compound	system	method	remark	final-state length of the newly formed Si–F bond [angstrom]
4H-SiC(0001), with one H on each top Si atom	etch step (*C)3Si• + ClF3(g) → (*C)3SiF + ClF2(g) (the dangling bond taking F from ClF3), 0.98 nm² cell	r²SCAN+rVV10	a structure isn't fully relaxed; on the hexagonally stacked one of this polytype's two terraces	1.61